Computed values

With B3LYP-D4/C-PCM, we obtain for In-O hydrolysis TS in water, In(OH)2(H2O)-OIn(OH)2(H2O) cluster model of In2O3 (3 further explicit waters, in pure water, hydrolysis; at this point: In-O breaks) a In-O distance (bond to the leaving group) of 2.935 Å and a magnitude of the imaginary frequency of 91 cm-1.